r2SCAN+U run on MgMn2(PO4)2F2 (P1) finished: total magnetic moment per atom = 0.53 μ_B/atom
r2SCAN run on LiYb4AuO8 (Cmmm) finished: total magnetic moment per atom = 0.00 μ_B/atom
r2SCAN run on Ba2ZnIrO6 (Fm-3m) finished: total magnetic moment per atom = 0.00 μ_B/atom
r2SCAN+U run on SrV3O7 (Pmmn) finished: total magnetic moment per atom = 0.00 μ_B/atom